We ran GGA-PBEsol on Ga3NPAs (Cm) and found that its DOS near E_F (about ±0.4 eV) is 0.035 states/eV per atom.

We ran MACE-MPA-0 (machine-learned potential) on Nb3GeO8 (P4/mmm) and found that its ΔE_f is -2.24 eV atom⁻¹.

When K3Ta2NbO9 (P-3m1) is calculated with GGA-PBE, the cell length a is 5.696 Å, the cell parameter along the c axis is 6.976 Å, the mass density is 6.066 g/cm³ and the nearest-neighbor distance averaged over all atoms is 2.180 Å.

When tetragonal TiZrNbHfO₈ (I-4) ((001) biaxial strain, ε = +2.4%) is calculated with GGA-PBE (remark: doubtful), the DOS near E_F (about ±0.4 eV) is 0.340 states/eV per atom, the spin polarisation of the electronic states near the Fermi level is 30.72 % and the strain energy E_s is 16.70 meV atom⁻¹.